Computed values

formula  space group  case  method  remark  result
carborundum  P6_3mc  one Sc atom replacing Si at a (6,2) stacking fault (double Shockley type) on the (0001) plane, 4H polytype, Zhdanov numbers counted towards the Si face, charge -1, relative to its cubic site in the bulk on the polar fault's lower-energy side  r2SCAN (VASP)  not checked against measurements; uncertain by about 0.01 eV from the potential step across the fault  site energy (0.9 Å from the fault's middle towards the anion face, in cubic stacking) 0.421 eV; site energy (1.6 Å from the fault's middle towards the cation face, in cubic stacking) 0.354 eV; site energy (3.5 Å from the fault's middle towards the anion face, in cubic stacking) 0.490 eV; site energy (4.1 Å from the fault's middle towards the cation face, in cubic stacking) 0.268 eV; site energy (13.5 Å from the fault's middle towards the anion face, in hexagonal stacking) 0.515 eV
gallium monoarsenide  F-43m  cadmium on a gallium site at an antiphase domain boundary lying on (110), after sliding sideways from the ideal structure, charge -1, relative to its site in the bulk  HSE06 on r2SCAN geometries (VASP)  not checked against measurements; the reference site may not be converged  site energy (0.9 Å from the fault's middle, beside 1 Ga and 3 As) 0.295 eV; site energy (3.0 Å from the fault's middle, beside 4 As) -0.114 eV